Q: What does DFT-PBEsol give for SnOs$_{2}$Zr (#225) (remark: doubtful)?
A: The average electron effective mass is 0.53 m_0.

Task: estimate the SG4 result for HfFr$_{2}$F$_{6}$ (#164).
Answer: average electron effective mass 0.42 m_0

Measurements on SiO2 (amorphous) find an electron mass of 0.5 m_e (film, tunnelling effective mass, thermally grown thin oxide, Fowler-Nordheim tunnelling).
Q: What does DFT-r2SCAN give for SiO$_{2}$ (#182) (-0.8% uniaxial strain parallel to [11$\bar{2}$0])?
A: The average electron effective mass is 0.57 m_0.

Task: estimate the DFT-PBEsol result for Cd$_{8}$S$_{6}$TeSe (#6).
Answer: average electron effective mass 0.10 m_0

Task: estimate the DFT-r2SCAN result for Mg4Zn3O7 (R-3m) (-3% biaxial strain in the (0001) plane).
Answer: average electron effective mass 0.39 m_0

Q: What does HISS give for tetragonal TiPbO$_{3}$ (+0.75% [110]/[001] shear strain) (remark: doubtful)?
A: The average electron effective mass is 1.06 m_0.

Task: estimate the vdW-DF2 result for Al$_{4}$S$_{4}$BrClI$_{2}$ (#1) (remark: doubtful).
Answer: average electron effective mass 0.59 m_0

Task: estimate the DFT-r2SCAN result for NaCsFrSb (#164).
Answer: average electron effective mass 0.16 m_0

Q: What does DFT-PBEsol give for PbPtH$_{6}$ (#166)?
A: The average electron effective mass is 0.34 m_0.

Q: What does DFT-PBEsol give for vacancy-ordered double perovskite PtCs$_{2}$I$_{6}$ ((111) in-plane biaxial strain of +0.75%)?
A: The average electron effective mass is 0.33 m_0.

Task: estimate the DFT-PBEsol result for Ag2AlGaSe4 (I-4) (-0.8% biaxial strain in the (001) plane).
Answer: average electron effective mass 0.08 m_0

Task: estimate the DFT-HSE06 result for LiS (#194) ((0001) in-plane biaxial strain of +1.5%).
Answer: average electron effective mass 0.59 m_0

Task: estimate the SCAN+rVV10 result for C20H8S2 (P21/c).
Answer: average electron effective mass 7.43 m_0

Q: What does DFT-r2SCAN give for ordered AlP$_{0.875}$As$_{0.125}$ (#42) (lattice fixed to that of Ga$_{8}$P$_{7}$As)?
A: The average electron effective mass is 0.31 m_0.

Task: estimate the HLE17 result for AgBa$_{2}$SbO$_{6}$ (#87) (+2.4% uniaxial strain parallel to [001]) (remark: doubtful).
Answer: average electron effective mass 2.44 m_0

Task: estimate the MS2 result for Al$_{2}$AgCuS$_{3}$Te (#8).
Answer: average electron effective mass 0.23 m_0

Q: What does GLLB-SC give for PdSrF$_{6}$ (#166) (remark: doubtful)?
A: The average electron effective mass is 2.77 m_0.

Task: estimate the SOGGA result for C$_{16}$H$_{12}$N$_{8}$S$_{2}$ (#2) (remark: doubtful).
Answer: average electron effective mass 5.80 m_0

Task: estimate the rev-vdW-DF2 result for RuHfI$_{6}$ (#162).
Answer: average electron effective mass 0.99 m_0

Task: estimate the HSE06+D3 result for C$_{8}$H$_{20}$AuF$_{6}$N$_{4}$P (#12) (under an applied pressure of 4 GPa) (remark: doubtful).
Answer: average electron effective mass 1.48 m_0

Q: What does r2SCAN+D3(BJ) give for AlInPAs (#156) (uniaxial strain ∥ [1$\bar{1}$00]: +3%, transverse dimensions constant)?
A: The average electron effective mass is 0.14 m_0.

Q: What does rVV10 give for C3I3N3 (R-3c)?
A: The average electron effective mass is 1.11 m_0.

Q: What does DFT-r2SCAN give for SnGe$_{4}$SiN$_{8}$ (#6) (+3.6% [100]/[010] shear strain)?
A: The average electron effective mass is 0.27 m_0.

Task: estimate the DFT-r2SCAN result for Pb$_{6}$Sr$_{2}$RaAs$_{6}$ (#162).
Answer: average electron effective mass 0.32 m_0